Calculated properties

Ti2TaN3 [C2/m] was studied in r2SCAN meta-GGA, where its volume equals 9.9 Å³ per atom.